the reaction HCO* → CO* + H* on Ru(10-15) by RPBE//rev-vdW-DF2 (remark: not checked against measurements) -> ΔE of reaction with adsorbates at infinite separation -0.75 eV